Calculated properties

With HSE06+D3, we obtain for LiSbO2 (P2_1/m) a calculated bandgap energy of 4.13 eV.
Calculations on Ti6MoCu intermetallic (Pmmm) with BEEF-vdW yield a density of states within about 0.2 eV of the Fermi energy of 1.345 states/eV per atom.
Calculations on LiZrPdIn intermetallic (P4/nmm) with MACE-MPA-0 (machine-learned potential) yield a formation energy from the elements of -0.38 eV/atom.
Calculations on ordered BeSe0.5S0.5 (P-4m2) with rSCAN yield an atomic volume of 15.8 Å3/atom.
With HSE06 hybrid DFT, we obtain for wurtz-stannite Ag2HgGeS4 (Pmn2_1) a calculated minimum direct energy gap of 1.400 eV.
Calculations on HgGa4As4S (R3m) with HSE06 hybrid DFT yield a calculated minimum direct energy gap of 1.126 eV.
With LAK, we obtain for MgIrLi2 intermetallic (I4/mmm) (remark: doubtful: the k-mesh, or the interpolation on it, may be too coarse) a density of states within about 0.2 eV of the Fermi energy of 0.483 states/eV per atom and a Fermi-surface average of vF of 4.458 10⁵ m/s.
With PBEsol+DMFT, we obtain for FeCo2Pt5Ni2 (P2/m) a calculated bandgap energy of 0.00 eV.
Calculations on scandium tantalum niobium oxide (Sc2TaNbO8) (Pnc2) (at 16 GPa) with r2SCAN meta-GGA yield a longest O–X distance (X = first-shell neighbor) of 2.097 angstrom and a relative volume change of -6.366 %.
With rev-vdW-DF2, we obtain for ordered Mo0.75W0.25Te2 (Imm2) (-2.4% uniaxial strain along [100]) a longitudinal stress in uniaxial tension (+) or compression (−) of -3.184 GPa.
Calculations on TiPt2S2Se4 (P3m1) (at 1.5 GPa) with rVV10 yield an atomic volume of 20.6 Å3/atom.
Calculations on ZrZnInAl intermetallic (Pmmm) with r2SCAN meta-GGA yield a density of states within about 0.2 eV of the Fermi energy of 0.240 states/eV per atom, a Fermi-surface average of vF of 8.577 10⁵ m/s, a Hill-averaged shear modulus GH of 68.94 GPa, a Hill-averaged Young's modulus of 169.5 GPa, a Voigt-Reuss-Hill Poisson ratio ν_VRH of 0.229 and a longitudinal sound speed in the polycrystalline material of 5.383 km s⁻¹.